First-principles data

| compound | space group | theory | mean interatomic distance between scandium and its 2 nearest neighbouring atoms [Å] |
|---|---|---|---|
| YSc2GaO | Cmcm | r2SCAN | 2.298 |